According to r2SCAN, Ti3InO (space group Cmcm, No. 63) (under 3 GPa pressure) has an average volume per atom of 15 Å3/atom.

According to r²SCAN+rVV10, MnTe2 (space group Cmce, No. 64) has a magnetization M of 1.1 μ_B/atom.

According to SevenNet-0 (machine-learned potential), Sr4Al5Sn (space group Amm2, No. 38) has an average volume per atom of 31 Å3/atom.

At the v2-sregTM level, TiFeO3 (space group Pm-3m, No. 221) (remark: doubtful) shows a D(E) averaged from about 0.2 eV below to about 0.2 eV above EF of 0.650 states/eV per atom, a spin polarisation in the vicinity of the Fermi level of -77.07 % and a largest atomic spin magnetic moment of 1.303 μB. As measured, TiFeO3 (ilmenite, R-3) has an ordered moment of 4 μB (for Fe).

At the r2SCAN level, PdNiIn2Bi (space group P3m1, No. 156) (under biaxial strain of +0.75% in the (10-10) plane) shows a D(E) averaged from about 0.2 eV below to about 0.2 eV above EF of 0.482 states/eV per atom and an average in-plane normal stress (+ tensile, − compressive) of 0.535 GPa.

According to r²SCAN+rVV10, Lu2Co3NiSi4 (space group Ibam, No. 72) (Ibam atomic arrangement with 50% mixed pairs) (remark: doubtful: it includes the strain energy of another functional's geometry) has an energy relative to the ordered C222 structure of 1.398 meV per atom.

According to LDA, Ta2O5 (space group Cmmm, No. 65) (input structure: Cmmm, No. 65) (remark: doubtful: it includes the strain energy of another functional's geometry) has an E_form of -3.2 eV atom⁻¹. In experiments on Ta2O5 (phase not stated), the formation enthalpy is -3.028 eV/atom (298 K, combustion calorimetry).

According to PBEsol+DMFT, 1T-NbS2 (+2.4% uniaxial deformation along [1-100]) has a maximum PM-phase persistent d-shell moment of 0.171 μB, a largest instantaneous d-electron local moment of 1.675 μB and a quasiparticle mass enhancement 1/Z of 1.120.

At the AM05 level, In6P2AsSb3 (space group P3m1, No. 156) (remark: doubtful: it includes the strain energy of another functional's geometry) shows an E_form of -0.1 eV atom⁻¹.

At the r2SCAN level, Rb2FeSe2 (space group Ibam, No. 72) shows a modulus of rigidity (Hill average) of 9.32 GPa, a modulus of elasticity (Hill average) of 24.60 GPa, a largest atomic spin magnetic moment of 3.440 μB, a Poisson's ratio (Voigt–Reuss–Hill average) of 0.320, a longitudinal wave velocity of the polycrystalline aggregate of 2.966 km s⁻¹ and an aggregate shear-wave velocity VS of 1.526 km s⁻¹.

According to r2SCAN, Mn4NO (space group I4_1md, No. 109) (remark: not the ground state; doubtful: it relaxed to a cell whose proportions differ from the given one's by over 8%) has an average volume per atom of 13 Å3/atom.

At the HSE06 level, Nb (space group Im-3m, No. 229) (uniaxial [001] strain of -3%, laterally clamped) shows a calculated band gap of 0.0 eV. Experimentally, unstrained Nb (Im-3m) has a band gap of 0 eV (a metal, no gap).

According to r2SCAN, PbMg4Se2Te3 (space group I-4m2, No. 119) has a hole effective mass (harmonic mean over directions) of 1.298 mₑ.

According to r2SCAN, Sr2W3O8 (space group C2/m, No. 12) (remark: doubtful: a missing or small moment may come from starting with too little spin, or none) has a D(E) averaged from about 0.4 eV below to about 0.4 eV above EF of 0.129 states/eV per atom.

At the PBEsol level, alpha-Fe2O3 (space group R-3c) shows a D(E) averaged from about 0.2 eV below to about 0.2 eV above EF of 0.799 states/eV per atom, a spin polarisation in the vicinity of the Fermi level of -98.01 % and a largest atomic spin magnetic moment of 0.933 μB. In experiments on it, the ordered moment is 4.9 μB (hematite, for Fe, bulk).

At the PBEsol level, Cs3SF (space group Pm-3m, No. 221) shows an average volume per atom of 35 Å3/atom.